Calculated properties

r²SCAN gives YAg4Al8 (I4/mmm) an absorption cross section per unit volume of a small sphere in water from 400 to 700 nm of 9.0 μm²/μm³ and an absorption cross section per unit volume of a small sphere in water from 700 to 1350 nm of 3.5 μm²/μm³.